With HSE06 (partly with r2SCAN force constants) + T-matrix and Boltzmann transport, we obtain for a substitutional barium impurity at the indium site (BaIn) in bixbyite In2O3 (No. 206) (In(S6) site, q = -1, without phonon-carrier scattering, n_def = 1e20 cm⁻³) (remark: the same calculation in r2SCAN missed its lab check on dopants that give free carriers; the defect's scattering is probably a little low; rough, as an atom is too loosely held to be harmonic) a drop in κ_lat at T = 300 K of 20 % and a Δ(1/κ) at 300 K of 19 m K/kW.

Calculations on a substitutional molybdenum impurity at the silicon site (MoSi) in 4H-SiC (polytype 4H, Si k-site, defect charge +1, spin S = 1/2, no carrier-phonon scattering, N_def = 1×10²⁰ cm⁻³, orientational average) with HSE06 (partly with r2SCAN force constants) + T-matrix and Boltzmann transport (remark: the same calculation in r2SCAN missed its lab check on dopants that give free carriers; the defect's scattering is probably a little low; leaves out scattering by the defect's spin or reorientation; rough, as its electronic state depends on the k-points; the force constants are rough) yield a drop in κ_lat at T = 300 K of 65 % and a Δ(1/κ) at 300 K of 4.0 m K/kW.

Calculations on a substitutional strontium impurity at the zinc site (SrZn) in ZnInGaO4 (No. 160) (ordered structure, neutral defects, concentration 1 × 10²⁰ cm⁻³, directionally averaged) with HSE06 (partly with r2SCAN force constants) + T-matrix and Boltzmann transport (remark: the same calculation in r2SCAN missed its lab check; the real, disordered material conducts heat much less well; probably a little high, from the phonon mesh) yield a drop in κ_lat at T = 300 K of 32 % and a Δ(1/κ) at 300 K of 19 m K/kW.

Calculations on Si on O's site in beta-Ga2O3 (C2/m) (threefold (two tetrahedral Ga neighbors) O site, neutral, Si relaxed off the site, 1e20 defects/cm³, averaged over directions) with HSE06 (partly with r2SCAN force constants) + T-matrix and Boltzmann transport (remark: the same calculation in r2SCAN missed its lab check; probably a little high, from the phonon mesh) yield a drop in κ_lat at T = 300 K of 20 % and a Δ(1/κ) at 300 K of 16 m K/kW.

Calculations on interstitial chlorine (Cl(i)) in zinc-blende BAs (1×10²⁰ cm⁻³ of defects in the +1 charge state, neglecting phonon-carrier scattering) with PBEsol (partly with r2SCAN force constants) + T-matrix and Boltzmann transport (remark: the same calculation in r2SCAN missed its lab check on dopants that give free carriers; from a small supercell, whose images affect the defect strongly; rough, as an atom is too loosely held to be harmonic) yield a drop in κ_lat at T = 300 K of 88 % and a Δ(1/κ) at 300 K of 6.0 m K/kW.